At the r²SCAN level, TaRu3 in #166 shows a shear modulus μ of 113 GPa, a Young modulus of 302 GPa, a negative ratio of transverse to axial strain of 0.33, a mass density of 13.8 g/cm3, a hydrostatic bulk modulus of 297 GPa and a universal anisotropy index (5G_V/GR + KV/KR − 6) of 0.29.

At the r²SCAN level, Hf2CoP in #11 shows an imaginary part of the interband dielectric function at 3 eV of 13 and an imaginary part of the interband dielectric function at 5 eV of 12.

At the r²SCAN level, TiNiGe2 in #129 shows a DOS at the Fermi level of 0.63 per eV per atom.

At the r2SCAN+rVV10 level, C5H9O4PS in #33 shows a hole effective mass along the c axis of 6.2 mₑ, a mh* along a of 36 mₑ and a hole effective mass along [010] of 48 mₑ.